| Formula | System | Functional | Remark | Result |
|---|---|---|---|---|
| clean (10-10) surface of AlN | Co atom (in C12H10Co2O6; bonded to 6 C) of reacted dicobalt hexacarbonyl tert-butylacetylene (rearranged), coverage 0.59 per nm² | HSE06 ΔSCF on r2SCAN+rVV10 geometries | not checked against measurements; other products may be lower; less sure, as electrons probably drifted into a level that the hole pulls down; less sure for a transition metal in a compound | core-level Co 2p3/2 binding-energy shift (relative to Co bonded to 5 C and Co in gaseous CCTBA) -0.50 eV |
| Co(0001) (clean surface) | surface Co atom (bonded to 9 Co, and to C and Al of the adsorbate; 0.1 Å above the adsorbate-free surface's top heavy atom) beside intact adsorbed AlEt3, coverage 1.19 per nm² | RPBE ΔSCF on r2SCAN+rVV10 geometries | its lab check passed, but had no case like this; partly dissociated, with a bond stretched by over 18%; at best metastable, as a reacted form is lower; about the mean of a spin-split line | Co 2p3/2 CLS relative to the substrate component 0.00 eV |
| Mo(110) (clean surface) | Co atom (bonded to 5 C, and to Mo of the surface) of intact adsorbed dicobalt hexacarbonyl tert-butylacetylene, coverage 0.65 per nm² | PBEsol ΔSCF on r2SCAN+rVV10 geometries | not checked against measurements; partly dissociated, with a bond stretched by over 18%; less sure for a transition metal in a compound | core-level Co 2p3/2 binding-energy shift (relative to Co bonded to 5 C and Co in gaseous CCTBA, after adding the adsorbate-free surface's work function) -2.83 eV |
| (-111)-oriented monoclinic ZrO₂ after surface hydroxylation (4.5 × 10¹⁴ OH/cm² in bridging sites) | Co atom (bonded to 5 C and Co; one of 2 alike) of intact adsorbed dicobalt hexacarbonyl tert-butylacetylene, coverage 0.75 per nm² | r2SCAN ΔSCF on r2SCAN+rVV10 geometries | not checked against measurements; at best metastable, as a reacted form is lower; less sure, as electrons probably drifted into a level that the hole pulls down; less sure for a transition metal in a compound | core-level Co 2p3/2 binding-energy shift (relative to Co bonded to 5 C and Co in gaseous CCTBA) -0.65 eV; final-state (screening) part of the Co 2p3/2 shift (relative to Co bonded to 5 C and Co in gaseous CCTBA) -0.80 eV |
| Ir(111) (clean surface) | Co atom (bonded to 6 C, and to 3 Ir of the surface) of intact adsorbed CoCp2, coverage 0.98 per nm² | RPBE ΔSCF on r2SCAN+rVV10 geometries | not checked against measurements; partly dissociated, with a bond stretched by over 18%; may be in another magnetic state; less sure for a transition metal in a compound | core-level Co 2p3/2 binding-energy shift (relative to Co bonded to 7 C in gaseous CoCp(CO)2, after adding the adsorbate-free surface's work function) -2.71 eV |